With HSE06 (partly with r2SCAN force constants) + T-matrix and Boltzmann transport, we obtain for beryllium at the carbon position in 4H-silicon carbide (No. 186) (4H crystal with 1E20 cm-3 defects of charge +4, Be shifted off the k-type C site as in a vacancy-interstitial complex, carrier-phonon scattering omitted, orientation-averaged) (remark: the same calculation in r2SCAN missed its lab check on dopants that give free carriers; the defect's scattering is probably a little low; from a small supercell, whose images affect the defect strongly) a LTC at 300 K with the defect modelled solely by changes in interatomic force constants of 197 W/(m·K).